Formula	Symmetry	System	Method	Remark	Result
NiRh₄Al₅	P4/m	-	BLYP	-	electronic DOS in a window of about ±0.2 eV centered on the Fermi energy 0.410 states/eV per atom
ordered RuP₀.₅As₀.₅	Pmc2₁	shear strain of +6.75% between the [010] and [001] directions	TPSS	-	electronic DOS in a window of about ±0.2 eV centered on the Fermi energy 0.544 states/eV per atom
Al₂Cu	P4/mmm	-	DFT (PBE)	-	electronic DOS in a window of about ±0.2 eV centered on the Fermi energy 0.310 states/eV per atom
TiVSnS₆	-	two-dimensional structure, isotropic in-plane strain of -2%	r2SCAN meta-GGA	-	electronic DOS in a window of about ±0.2 eV centered on the Fermi energy 0.426 states/eV per atom
CdHg₃S₃Te	Pmm2	-	DFT (PBE)	-	electronic DOS in a window of about ±0.2 eV centered on the Fermi energy 0.366 states/eV per atom
Ge₂C₃	R3m	-2.25% biaxial strain parallel to (0001)	DFT-LDA	-	electronic DOS in a window of about ±0.2 eV centered on the Fermi energy 0.120 states/eV per atom
Co₆CuAl	P4/mmm	-	DFT (PBE)	-	electronic DOS in a window of about ±0.2 eV centered on the Fermi energy 1.264 states/eV per atom; spin polarisation of the electronic states near the Fermi level -79.25 %; largest local magnetic moment (spin contribution) 1.688 μ_B
CsCl-type RuGa	-	-	r2SCAN meta-GGA	-	electronic DOS in a window of about ±0.2 eV centered on the Fermi energy 0.855 states/eV per atom; Fermi-surface average of v_F 4.965 10⁵ m/s; G_H 99.86 GPa; VRH-averaged elastic modulus E 260.8 GPa; second-order elastic constant C11 322.4 GPa; second-order elastic constant C12 174.3 GPa
ZrTiN2	Pmmn	-	DFT (PBE)	-	electronic DOS in a window of about ±0.2 eV centered on the Fermi energy 0.395 states/eV per atom
Ge2SbGaTe5	P3m1	-0.8% biaxial strain in the (0001) plane	rev-vdW-DF2	-	electronic DOS in a window of about ±0.2 eV centered on the Fermi energy 0.319 states/eV per atom; E_strained − E_unstrained 0.858 meV per atom; direction-averaged in-plane stress σ_ip (positive for tension) -0.561 GPa
K₂RuCl₃Br₃	R3m	-	DFT-LDA	-	electronic DOS in a window of about ±0.2 eV centered on the Fermi energy 0.630 states/eV per atom; spin polarisation of the electronic states near the Fermi level -98.95 %; largest local magnetic moment (spin contribution) 1.367 μ_B
C16 Zr₂Ni	I4/mcm	-4.5% strain along [100], no Poisson relaxation	DFT (PBE)	-	electronic DOS in a window of about ±0.2 eV centered on the Fermi energy 1.007 states/eV per atom; E_strained − E_unstrained 20.83 meV per atom; tension-positive uniaxial stress -8.361 GPa
HfGe₂	Cmcm	-	PW91	-	electronic DOS in a window of about ±0.2 eV centered on the Fermi energy 0.248 states/eV per atom
TaW	Pm3̄m	-	DFT (PBEsol)	-	electronic DOS in a window of about ±0.2 eV centered on the Fermi energy 0.686 states/eV per atom; Fermi-surface average of v_F 7.104 10⁵ m/s; ΔE relative to Cmmm -33.23 meV per atom
GaBAs2	P3m1	-	DFT (PBEsol)	doubtful	electronic DOS in a window of about ±0.2 eV centered on the Fermi energy 0.049 states/eV per atom
Ta2TiCN2	Pm	-	DFT-LDA	-	electronic DOS in a window of about ±0.2 eV centered on the Fermi energy 0.412 states/eV per atom